Compound  Space group  System  Functional  Remark  Result
Co3Ni3GeSi5  Pmm2  -  r2SCAN  -  reflectivity R(λ = 589 nm) 48.38 %; 589 nm refractive index 3.559; extinction coefficient κ (λ = 589 nm) 2.607; 193 nm refractive index 1.978; extinction coefficient κ (λ = 193 nm) 2.737
Zr3O4  Fmmm  -  r2SCAN  -  reflectivity R(λ = 589 nm) 69.65 %; 589 nm refractive index 1.679; extinction coefficient κ (λ = 589 nm) 3.867; 193 nm refractive index 2.067; extinction coefficient κ (λ = 193 nm) 0.544
NiAl6  R-3  -  r2SCAN  -  reflectivity R(λ = 589 nm) 72.49 %; 589 nm refractive index 2.891; extinction coefficient κ (λ = 589 nm) 5.186; 193 nm refractive index 0.446; extinction coefficient κ (λ = 193 nm) 2.453
benitoite-type BaSi4O9  -  substitutional gallium impurity at the silicon site (GaSi) (6-fold site), 1 in 8  PBEsol  -  reflectivity R(λ = 589 nm) 5.471 %; 589 nm refractive index 1.606; extinction coefficient κ (λ = 589 nm) 0.068; 193 nm refractive index 2.051; extinction coefficient κ (λ = 193 nm) 0.100
RbTcF6  R-3m  -  PBEsol  -  reflectivity R(λ = 589 nm) 8.089 %; 589 nm refractive index 1.795; extinction coefficient κ (λ = 589 nm) 0.001; 193 nm refractive index 1.486; extinction coefficient κ (λ = 193 nm) 0.006
Ge3NO4F3  R3  -  r2SCAN+rVV10  -  reflectivity R(λ = 589 nm) 11.45 %; 589 nm refractive index 2.022; extinction coefficient κ (λ = 589 nm) 0.020; 193 nm refractive index 1.817; extinction coefficient κ (λ = 193 nm) 0.687
Mg2CdY3PtCu2  Amm2  -  r2SCAN  -  reflectivity R(λ = 589 nm) 59.34 %; 589 nm refractive index 2.103; extinction coefficient κ (λ = 589 nm) 3.325; 193 nm refractive index 1.244; extinction coefficient κ (λ = 193 nm) 1.771
Cu2ZnGeTe4  I-4  Cd substituting for Cu (site 2 of 2), 10% Cd  r2SCAN  -  reflectivity R(λ = 589 nm) 29.21 %; 589 nm refractive index 3.170; extinction coefficient κ (λ = 589 nm) 0.724; 193 nm refractive index 1.613; extinction coefficient κ (λ = 193 nm) 2.205
FeCd6  Cmcm  -  r2SCAN  -  reflectivity R(λ = 589 nm) 68.58 %; 589 nm refractive index 3.007; extinction coefficient κ (λ = 589 nm) 4.714; 193 nm refractive index 0.348; extinction coefficient κ (λ = 193 nm) 1.624
Ca2MgTl4Al2  C2/m  -  BEEF-vdW  -  reflectivity R(λ = 589 nm) 69.63 %; 589 nm refractive index 2.462; extinction coefficient κ (λ = 589 nm) 4.522; 193 nm refractive index 0.350; extinction coefficient κ (λ = 193 nm) 1.717
Ca3SnGe5P6  Cm  -  r2SCAN+rVV10  -  reflectivity R(λ = 589 nm) 44.15 %; 589 nm refractive index 4.471; extinction coefficient κ (λ = 589 nm) 1.445; 193 nm refractive index 0.654; extinction coefficient κ (λ = 193 nm) 2.346
CaH2  Fm-3m  -  LDA  -  reflectivity R(λ = 589 nm) 14.48 %; 589 nm refractive index 2.228; extinction coefficient κ (λ = 589 nm) 0.003; 193 nm refractive index 1.923; extinction coefficient κ (λ = 193 nm) 0.905
La2Pt2In  P4/mbm  -  PBEsol  -  reflectivity R(λ = 589 nm) 51.22 %; 589 nm refractive index 2.611; extinction coefficient κ (λ = 589 nm) 2.893; 193 nm refractive index 1.286; extinction coefficient κ (λ = 193 nm) 2.230
Li2RhGa  F-43m  -  SCAN+rVV10  -  reflectivity R(λ = 589 nm) 67.52 %; 589 nm refractive index 1.698; extinction coefficient κ (λ = 589 nm) 3.692; extinction coefficient κ (λ = 193 nm) 1.100
TaSn3Te6Se2  Pm  -  rev-vdW-DF2  doubtful  reflectivity R(λ = 589 nm) 43.67 %; 589 nm refractive index 2.958
cubic ZrN  -  -  v2-sregTM  -  reflectivity R(λ = 589 nm) 93.69 %; 589 nm refractive index 0.176; extinction coefficient κ (λ = 589 nm) 3.125; 193 nm refractive index 2.558; extinction coefficient κ (λ = 193 nm) 1.645
ordered Ag2Te0.5S2.5  I4/m  -  r2SCAN  -  reflectivity R(λ = 589 nm) 31.85 %; 589 nm refractive index 2.669; extinction coefficient κ (λ = 589 nm) 1.485; 193 nm refractive index 1.460; extinction coefficient κ (λ = 193 nm) 1.698
Cu2SnSeTe2  Cmc21  -  PBEsol  -  reflectivity R(λ = 589 nm) 35.12 %; 589 nm refractive index 3.122; extinction coefficient κ (λ = 589 nm) 1.502; 193 nm refractive index 1.572; extinction coefficient κ (λ = 193 nm) 2.361
ZrTiNi4Si12  C2/m  -  r2SCAN  -  reflectivity R(λ = 589 nm) 51.08 %; 589 nm refractive index 3.696; extinction coefficient κ (λ = 589 nm) 2.858; 193 nm refractive index 1.695; extinction coefficient κ (λ = 193 nm) 2.737
W2Pt6CuAg3  I4mm  -  r2SCAN  -  reflectivity R(λ = 589 nm) 58.06 %; 589 nm refractive index 2.912; extinction coefficient κ (λ = 589 nm) 3.531; 193 nm refractive index 1.402; extinction coefficient κ (λ = 193 nm) 1.849
ordered VSe0.5S0.5  Pmc21  -  LDA  -  reflectivity R(λ = 589 nm) 46.81 %; 589 nm refractive index 3.316; extinction coefficient κ (λ = 589 nm) 2.512; 193 nm refractive index 1.671; extinction coefficient κ (λ = 193 nm) 2.270
CuAl2-type In2Cu  I4/mcm  -  r2SCAN  -  reflectivity R(λ = 589 nm) 80.67 %; 589 nm refractive index 2.065; extinction coefficient κ (λ = 589 nm) 5.774; 193 nm refractive index 0.415; extinction coefficient κ (λ = 193 nm) 1.980
CoNi2Si3  P4/mmm  -  MVS  -  reflectivity R(λ = 589 nm) 52.45 %; 589 nm refractive index 2.599; extinction coefficient κ (λ = 589 nm) 2.985; 193 nm refractive index 3.641; extinction coefficient κ (λ = 193 nm) 2.166
Ti2Mn2VFeAl2  P-4m2  -  PBEsol  doubtful  reflectivity R(λ = 589 nm) 52.12 %; 589 nm refractive index 3.992; extinction coefficient κ (λ = 589 nm) 2.903; 193 nm refractive index 1.259; extinction coefficient κ (λ = 193 nm) 1.699
LiCu3Cl4  I-42m  -  rSCAN  -  reflectivity R(λ = 589 nm) 11.37 %; 589 nm refractive index 2.014; extinction coefficient κ (λ = 589 nm) 0.080; 193 nm refractive index 2.182; extinction coefficient κ (λ = 193 nm) 0.671
BN  F-43m  Cl substituting for N, 1 in 16  SCAN  -  reflectivity R(λ = 589 nm) 19.67 %; 589 nm refractive index 1.835; extinction coefficient κ (λ = 589 nm) 1.049; 193 nm refractive index 2.310; extinction coefficient κ (λ = 193 nm) 0.119
Ba2Sr2IrS6  R32  -  PBEsol  -  reflectivity R(λ = 589 nm) 26.52 %; 589 nm refractive index 3.072; extinction coefficient κ (λ = 589 nm) 0.376; 193 nm refractive index 1.918; extinction coefficient κ (λ = 193 nm) 1.692
MgIn4GaO8  R3m  -  PBEsol  -  reflectivity R(λ = 589 nm) 3.431 %; 589 nm refractive index 1.375; extinction coefficient κ (λ = 589 nm) 0.235; 193 nm refractive index 2.195; extinction coefficient κ (λ = 193 nm) 0.892
Se8TeO3  C2  -  M06-2X  -  reflectivity R(λ = 589 nm) 22.22 %; 589 nm refractive index 2.783; extinction coefficient κ (λ = 589 nm) 0.000; 193 nm refractive index 2.660; extinction coefficient κ (λ = 193 nm) 2.928
Ni8Zn3Hg3Ge2  Amm2  -  r2SCAN  -  reflectivity R(λ = 589 nm) 51.28 %; 589 nm refractive index 2.138; extinction coefficient κ (λ = 589 nm) 2.776; 193 nm refractive index 1.305; extinction coefficient κ (λ = 193 nm) 2.205
Ni2PdSi4  Cm  -  PBEsol  -  reflectivity R(λ = 589 nm) 51.99 %; 589 nm refractive index 3.623; extinction coefficient κ (λ = 589 nm) 2.969; 193 nm refractive index 1.516; extinction coefficient κ (λ = 193 nm) 2.443
Rh4Cu5  I4/mmm  -  r2SCAN  -  reflectivity R(λ = 589 nm) 69.39 %; 589 nm refractive index 2.929; extinction coefficient κ (λ = 589 nm) 4.778; 193 nm refractive index 1.000; extinction coefficient κ (λ = 193 nm) 1.874